m-hafnium(IV) oxide, lutetium-yttrium pair (Lu_Hf–Y_Hf), charge -1, spin 1/2, about C1 symmetry, nucleus: O with 2 Hf at 2.00 to 2.09 Å and 1 Lu at 2.16 Å, 2.78 Å from the atom with the most spin by r2SCAN on HSE06 geometries (remark: this charge is never the stable one; in a test radical the isotropic part was over 25% off the all-electron value) -> isotropic ¹⁷O hyperfine coupling a -11.1 MHz, axial ¹⁷O hyperfine coupling b (A∥ = a + 2b) -8.90 MHz
α-Al2O3 [R-3c], Pd on Al's site, charge -1, spin 1, about C3 symmetry, nucleus: O with 4 Al at 1.82 to 2.01 Å, 4.22 Å from the atom with the most spin, mean of 3 alike by PBEsol on HSE06 geometries -> isotropic ¹⁷O hyperfine coupling a -2.61 MHz, axial ¹⁷O hyperfine coupling b (A∥ = a + 2b) -0.62 MHz, net spin on the atom (in its Voronoi cell) 0.007 electrons